When chalcopyrite CuGaSe2 (space group I-42d, tetragonal) is calculated with r²SCAN+rVV10, the magnetic moment is 0.0 μB/atom.
We ran r²SCAN+rVV10 on Pd3GeP16F48 (space group R3m, rhombohedral) (remark: the magnetic order is undecided) and found that its magnetic moment is 0.0 μB/atom.
We ran r²SCAN+rVV10 on YInS2 (space group R-3m) and found that its magnetic moment is 0.0 μB/atom.
We ran hybrid DFT (HSE06) on the zirconium titanium indium nitride ZrTiInN (space group P6_3mc, hexagonal) and found that its magnetic moment is 0.0 μB/atom.
We ran r²SCANh on TaAl15C8 (space group P3m1) and found that its magnetic moment is 0.0 μB/atom.
When the terbium zinc germanide TbZnGe (space group P6_3/mmc, hexagonal) is calculated with DFT (r2SCAN) (remark: 4f moments left out), the magnetic moment is 0.0 μB/atom.
When the lanthanum nickel phosphide La3Ni4P4 (space group Immm, orthorhombic) is calculated with DFT (r2SCAN), the magnetic moment is 0.0 μB/atom.
We ran hybrid DFT (HSE06) on CaTiGeO5 (space group P2_1/c, monoclinic) and found that its magnetic moment is 0.0 μB/atom.
When Ga2GeTe (space group I-42d, tetragonal) is calculated with r²SCANh, the magnetic moment is 0.0 μB/atom.
We ran r²SCAN+rVV10 on Sc4Te4Se (space group C2/m, monoclinic) and found that its magnetic moment is 0.0 μB/atom.
We ran DFT (r2SCAN) on La3MgAl2 (space group P-3m1) and found that its magnetic moment is 0.0 μB/atom.
We ran hybrid DFT (HSE06) on Ba3SrMo4O16 (space group P1) and found that its magnetic moment is 0.0 μB/atom.
We ran r²SCAN+rVV10 on Hg2Ge2Sb3P (space group C2, monoclinic) and found that its magnetic moment is 0.0 μB/atom.
We ran r²SCAN+rVV10 on intermetallic Ce3Au6Sn5 (space group Pmmn, orthorhombic) (remark: the magnetic order is undecided) and found that its magnetic moment is 0.1 μB/atom.
When BaOsGa3 (space group Pm-3m) is calculated with DFT-PBEsol, the magnetic moment is 0.0 μB/atom.
When intermetallic RuIn3 (space group P4_2/mnm, tetragonal) is calculated with HSE06+D3, the magnetic moment is 0.0 μB/atom.